DFT results

Calculations on the 155Gd Mössbauer spectrum of Gd₅Co₂O₁₂ in No. 1 with r2SCAN yield a site-averaged isomer shift δIS (rel. to SmPd₃ source) of 0.49 mm/s.

With r2SCAN, we obtain for the 155Gd Mössbauer spectrum of Gd₃BiO₄Cl₄ in No. 38 a site-averaged isomer shift δIS (rel. to SmPd₃ source) of 0.55 mm/s.

Calculations on the 155Gd Mössbauer spectrum of Gd₃ONS₂ in No. 12 with r2SCAN yield a site-averaged isomer shift δIS (rel. to SmPd₃ source) of 0.49 mm/s.

With r2SCAN, we obtain for the 155Gd Mössbauer spectrum of Gd4Zn5Ge6 in Cmc21 a site-averaged isomer shift δIS (rel. to SmPd₃ source) of 0.56 mm/s.

With r2SCAN, we obtain for the 155Gd Mössbauer spectrum of Gd₁₁Y₅O₂₄ in No. 5 a site-averaged isomer shift δIS (rel. to SmPd₃ source) of 0.49 mm/s.

With r2SCAN, we obtain for the 155Gd Mössbauer spectrum of Gd₂Mn₃Cu₉P₇ in No. 174 a site-averaged isomer shift δIS (rel. to SmPd₃ source) of 0.66 mm/s.

With r2SCAN, we obtain for the 155Gd Mössbauer spectrum of Gd5Ge3C in P63/mcm a site-averaged isomer shift δIS (rel. to SmPd₃ source) of 0.38 mm/s.

Calculations on the 155Gd Mössbauer spectrum of GdNiP in No. 194 with r2SCAN yield a site-averaged isomer shift δIS (rel. to SmPd₃ source) of 0.51 mm/s.

Calculations on the 155Gd Mössbauer spectrum of BaSrGdNbO6 in P-1 with r2SCAN yield a site-averaged isomer shift δIS (rel. to SmPd₃ source) of 0.44 mm/s.

With r2SCAN, we obtain for the 155Gd Mössbauer spectrum of KGd₂NbO₆ in No. 12 a site-averaged isomer shift δIS (rel. to SmPd₃ source) of 0.56 mm/s.

Calculations on the 155Gd Mössbauer spectrum of Gd2GeO5 in C2/c with r2SCAN yield a site-averaged isomer shift δIS (rel. to SmPd₃ source) of 0.53 mm/s.

With r2SCAN, we obtain for the 155Gd Mössbauer spectrum of Gd3FeO6 in Cmc21 a site-averaged isomer shift δIS (rel. to SmPd₃ source) of 0.52 mm/s.

With r2SCAN, we obtain for the 155Gd Mössbauer spectrum of Gd5As2O10I in C2/m a site-averaged isomer shift δIS (rel. to SmPd₃ source) of 0.54 mm/s.

With r2SCAN, we obtain for the 155Gd Mössbauer spectrum of α-gadolinium pyrosilicate a site-averaged isomer shift δIS (rel. to SmPd₃ source) of 0.57 mm/s.

Calculations on the 155Gd Mössbauer spectrum of Gd₂RuB₆ in No. 55 with r2SCAN yield a site-averaged isomer shift δIS (rel. to SmPd₃ source) of 0.42 mm/s.

With r2SCAN, we obtain for the 155Gd Mössbauer spectrum of Gd₃YAu₄ in No. 25 a site-averaged isomer shift δIS (rel. to SmPd₃ source) of 0.23 mm/s.

With r2SCAN, we obtain for the 155Gd Mössbauer spectrum of CaGd₄O₇ in No. 2 a site-averaged isomer shift δIS (rel. to SmPd₃ source) of 0.49 mm/s.

With r2SCAN, we obtain for the 155Gd Mössbauer spectrum of Gd₃Si₆N₁₁ in No. 100 a site-averaged isomer shift δIS (rel. to SmPd₃ source) of 0.55 mm/s.

Calculations on the 155Gd Mössbauer spectrum of Gd₆Co₂Al in No. 71 with r2SCAN yield a site-averaged isomer shift δIS (rel. to SmPd₃ source) of 0.12 mm/s.

With r2SCAN, we obtain for the 155Gd Mössbauer spectrum of Gd₃In₅ in No. 63 a site-averaged isomer shift δIS (rel. to SmPd₃ source) of 0.55 mm/s.

Calculations on the 155Gd Mössbauer spectrum of Gd₇Pd₃ in No. 186 with r2SCAN yield a site-averaged isomer shift δIS (rel. to SmPd₃ source) of 0.08 mm/s.

Calculations on the 155Gd Mössbauer spectrum of Gd₄Si₃S₁₂ in No. 14 with r2SCAN yield a site-averaged isomer shift δIS (rel. to SmPd₃ source) of 0.60 mm/s.

Calculations on the 155Gd Mössbauer spectrum of Gd₄Zr₃O₁₂ in No. 1 with r2SCAN yield a site-averaged isomer shift δIS (rel. to SmPd₃ source) of 0.51 mm/s.

Calculations on the 155Gd Mössbauer spectrum of Gd3YV4O16 in C222 with r2SCAN yield a site-averaged isomer shift δIS (rel. to SmPd₃ source) of 0.60 mm/s.

Calculations on the 155Gd Mössbauer spectrum of Gd5CoSb2 in Pnma with r2SCAN+rVV10 yield a site-averaged isomer shift δIS (rel. to SmPd₃ source) of 0.34 mm/s.

With r2SCAN, we obtain for the 155Gd Mössbauer spectrum of Gd₃ScO₆ in No. 36 a site-averaged isomer shift δIS (rel. to SmPd₃ source) of 0.52 mm/s.

With r2SCAN, we obtain for the 155Gd Mössbauer spectrum of Gd₃Ni₂Rh₂Si₄ in No. 71 a site-averaged isomer shift δIS (rel. to SmPd₃ source) of 0.45 mm/s.

Calculations on the 155Gd Mössbauer spectrum of EuGd₂BeO₅ in No. 14 with r2SCAN yield a site-averaged isomer shift δIS (rel. to SmPd₃ source) of 0.56 mm/s.

Calculations on the 155Gd Mössbauer spectrum of Gd₂HfO₅ in No. 62 with r2SCAN yield a site-averaged isomer shift δIS (rel. to SmPd₃ source) of 0.56 mm/s.

Calculations on the 155Gd Mössbauer spectrum of gadolinium(III) telluride in No. 62 with r2SCAN+rVV10 yield a site-averaged isomer shift δIS (rel. to SmPd₃ source) of 0.60 mm/s.

With r2SCAN, we obtain for the 155Gd Mössbauer spectrum of Gd₃O₄Br in No. 63 a site-averaged isomer shift δIS (rel. to SmPd₃ source) of 0.51 mm/s.

Calculations on the 155Gd Mössbauer spectrum of Gd₆Al₂GeS₁₄ in No. 143 with r2SCAN yield a site-averaged isomer shift δIS (rel. to SmPd₃ source) of 0.58 mm/s.